HSE06 run on orthorhombic N6WZr3 (Cmc2_1, no. 36) finished: lattice constant a = 8.562 angstrom, unit cell dimension b = 10.91 angstrom, c lattice constant = 5.303 angstrom, mass density = 7.262 g/cm³, mean nearest-neighbour (NN) spacing = 1.977 angstrom, average distance between W and its 4 nearest neighbours = 1.854 angstrom
r2SCAN run on orthorhombic IrLa2Sn8 (Cmmm, no. 65), Al on the Sn site (site 2 of 3), 1 out of 24 finished: lattice constant a = 6.721 angstrom, unit cell dimension b = 6.722 angstrom, c lattice constant = 12.45 angstrom, mean dopant-site bond length (CN = 12) = 3.303 angstrom, volume change per atom = -0.881 %
r2SCAN run on CaMnF5 (C2/c), Sn substituting for Mn, 1 in 4 (remark: not the ground state) finished: lattice constant a = 9.085 angstrom, unit cell dimension b = 6.574 angstrom, c lattice constant = 7.848 angstrom, mean dopant-site bond length (CN = 6) = 1.971 angstrom, volume change per atom = 4.166 %
r2SCAN run on monoclinic FeKSSe (P2, no. 3) finished: lattice constant a = 5.538 angstrom, unit cell dimension b = 11.58 angstrom, c lattice constant = 7.168 angstrom